Computed values

copper(I) bromide-V, at 6 GPa; DFT-HSE06; theoretical band gap 1.90 eV; vs measured: CuBr (cubic, F-43m) at ambient pressure: band gap 2.94 eV (293 K)